First-principles data

PET-OMAD-S (machine-learned potential) gives CsCl-type FeSi (at 6 GPa) a polycrystalline longitudinal sound velocity of 8.057 km s⁻¹, a transverse wave speed c_T in a polycrystalline solid of 4.450 km s⁻¹ and an elastic Debye temperature θ_D of 686.0 K. In experiments on FeSi (phase not stated) at ambient pressure, the Debye temperature is 680 K (from elastic constants, calculated from measured elastic constants).
GGA-PBEsol predicts that Nb2TaC3 (Immm) has a polycrystalline longitudinal sound velocity of 7.813 km s⁻¹, a transverse wave speed c_T in a polycrystalline solid of 4.634 km s⁻¹ and an elastic Debye temperature θ_D of 687.2 K.
PET-OMat-S (machine-learned potential) gives AuGeSb (P2_13) a polycrystalline longitudinal sound velocity of 3.175 km s⁻¹, a transverse wave speed c_T in a polycrystalline solid of 1.380 km s⁻¹ and an elastic Debye temperature θ_D of 163.3 K.
GGA-PBEsol gives Ni2CuAuSn8 (I4/mmm) a polycrystalline longitudinal sound velocity of 3.484 km s⁻¹, a transverse wave speed c_T in a polycrystalline solid of 1.274 km s⁻¹ and an elastic Debye temperature θ_D of 154.8 K.
GGA-PBEsol gives YNi3Al2 (Cmmm) a polycrystalline longitudinal sound velocity of 6.108 km s⁻¹, a transverse wave speed c_T in a polycrystalline solid of 3.331 km s⁻¹ and an elastic Debye temperature θ_D of 453.5 K.
GGA-PBEsol predicts that Ta2NbWAg2 (Cmmm) has a polycrystalline longitudinal sound velocity of 4.229 km s⁻¹, a transverse wave speed c_T in a polycrystalline solid of 1.829 km s⁻¹ and an elastic Debye temperature θ_D of 238.5 K.
GGA-PBEsol predicts that Ni5Tl (Cmmm) has a polycrystalline longitudinal sound velocity of 4.898 km s⁻¹, a transverse wave speed c_T in a polycrystalline solid of 2.400 km s⁻¹ and an elastic Debye temperature θ_D of 350.0 K.
SevenNet-l3i5 (machine-learned potential) predicts that Tl3SO4F (P-43m) has a polycrystalline longitudinal sound velocity of 2.464 km s⁻¹, a transverse wave speed c_T in a polycrystalline solid of 1.149 km s⁻¹ and an elastic Debye temperature θ_D of 140.5 K.
PET-OMat-S (machine-learned potential) predicts that V6InSb (Pm-3) has a polycrystalline longitudinal sound velocity of 4.974 km s⁻¹, a transverse wave speed c_T in a polycrystalline solid of 1.923 km s⁻¹ and an elastic Debye temperature θ_D of 261.9 K.
PET-MAD-S 1.6+D3(BJ) (machine-learned potential) predicts that LiTaRuGe (F-43m) has a polycrystalline longitudinal sound velocity of 5.205 km s⁻¹, a transverse wave speed c_T in a polycrystalline solid of 2.679 km s⁻¹ and an elastic Debye temperature θ_D of 371.7 K.
GGA-PBEsol gives LaAuGaAl2 (Imm2) a polycrystalline longitudinal sound velocity of 4.533 km s⁻¹, a transverse wave speed c_T in a polycrystalline solid of 2.500 km s⁻¹ and an elastic Debye temperature θ_D of 304.1 K.
r²SCAN predicts that Pt6Cd3Ag (Pm) has a polycrystalline longitudinal sound velocity of 3.935 km s⁻¹, a transverse wave speed c_T in a polycrystalline solid of 1.788 km s⁻¹ and an elastic Debye temperature θ_D of 236.3 K.
GGA-PBEsol gives half-Heusler HfIrAs a polycrystalline longitudinal sound velocity of 4.449 km s⁻¹, a transverse wave speed c_T in a polycrystalline solid of 2.188 km s⁻¹ and an elastic Debye temperature θ_D of 276.2 K.
GGA-PBEsol gives ZrWGe2Si2 (C2/m) a polycrystalline longitudinal sound velocity of 6.073 km s⁻¹, a transverse wave speed c_T in a polycrystalline solid of 3.744 km s⁻¹ and an elastic Debye temperature θ_D of 492.2 K.
GGA-PBEsol gives ordered BiTa0.5Nb0.5O4 (P2) a polycrystalline longitudinal sound velocity of 4.876 km s⁻¹, a transverse wave speed c_T in a polycrystalline solid of 2.555 km s⁻¹ and an elastic Debye temperature θ_D of 360.8 K.
GGA-PBEsol gives Y4Rh4Pb3Si (I4mm) a polycrystalline longitudinal sound velocity of 3.840 km s⁻¹, a transverse wave speed c_T in a polycrystalline solid of 1.971 km s⁻¹ and an elastic Debye temperature θ_D of 236.4 K.
r²SCAN gives ordered MgTe0.25Se0.75 (P-43m) a polycrystalline longitudinal sound velocity of 4.488 km s⁻¹, a transverse wave speed c_T in a polycrystalline solid of 2.215 km s⁻¹ and an elastic Debye temperature θ_D of 244.0 K.
GGA-PBEsol predicts that Cr3WCu4Al4 (I4mm) has a polycrystalline longitudinal sound velocity of 6.164 km s⁻¹, a transverse wave speed c_T in a polycrystalline solid of 3.385 km s⁻¹ and an elastic Debye temperature θ_D of 481.9 K.
GGA-PBEsol predicts that Ag6BiSb (Pmm2) has a polycrystalline longitudinal sound velocity of 3.268 km s⁻¹, a transverse wave speed c_T in a polycrystalline solid of 1.224 km s⁻¹ and an elastic Debye temperature θ_D of 154.5 K.
GGA-PBEsol predicts that half-Heusler HfIrBi (F-43m) has a polycrystalline longitudinal sound velocity of 3.962 km s⁻¹, a transverse wave speed c_T in a polycrystalline solid of 2.014 km s⁻¹ and an elastic Debye temperature θ_D of 241.2 K.
GGA-PBEsol gives In3Ga3Sb2As3P (Cm) a polycrystalline longitudinal sound velocity of 4.188 km s⁻¹, a transverse wave speed c_T in a polycrystalline solid of 2.329 km s⁻¹ and an elastic Debye temperature θ_D of 258.3 K.
r²SCAN gives ScTi (Pmma) a polycrystalline longitudinal sound velocity of 5.778 km s⁻¹, a transverse wave speed c_T in a polycrystalline solid of 3.087 km s⁻¹ and an elastic Debye temperature θ_D of 374.0 K.
PET-OMat-S (machine-learned potential) predicts that TaPtTl (F-43m) has a polycrystalline longitudinal sound velocity of 3.769 km s⁻¹, a transverse wave speed c_T in a polycrystalline solid of 1.868 km s⁻¹ and an elastic Debye temperature θ_D of 226.1 K.
GGA-PBEsol gives Hf3Ti3MoW2Cu3 (Imm2) a polycrystalline longitudinal sound velocity of 4.667 km s⁻¹, a transverse wave speed c_T in a polycrystalline solid of 2.351 km s⁻¹ and an elastic Debye temperature θ_D of 312.3 K.